Simulation summary

With r2SCAN+rVV10, we obtain for GaIn$_2$Na(221) surface (P4/mmm, No. 123) a surface energy of 0.5 J/m².